Calculated properties

At the DFT (PBEsol) level, Mn2IrPd [C2/m, monoclinic] ((001)-plane biaxial strain: +2%, cell clamped out of plane) shows a net magnetic moment μ of 0.00 μB/atom.
According to DFT (PBE), VSe [Cmcm] has a net magnetic moment μ of 0.00 μB/atom.
According to optB88-vdW, Mg2LaNi9 [R-3m, rhombohedral] ((0001)-plane biaxial strain: +1%, cell clamped out of plane) (remark: doubtful) has a net magnetic moment μ of 0.16 μB/atom.
According to SCAN, Ti2NbVO8 [Immm, orthorhombic] (-2.4% isotropic strain within the (010) plane) has a net magnetic moment μ of 0.17 μB/atom.
At the DFT (PBE) level, PdFe2 [Fmmm, orthorhombic] (same cell size and shape as MnFe2) shows a net magnetic moment μ of 1.68 μB/atom.
At the WC level, Fe2Sb [P4/nmm, tetragonal] shows a net magnetic moment μ of 1.57 μB/atom.
According to DFT (PBEsol), Mn2Co2N [P4/mmm, tetragonal] (+2% isotropic strain within the (110) plane) has a net magnetic moment μ of 1.32 μB/atom.
According to DFT (PBEsol), Fe2Co [Fmmm, orthorhombic] (-0.75% isotropic strain within the (010) plane) has a net magnetic moment μ of 2.22 μB/atom.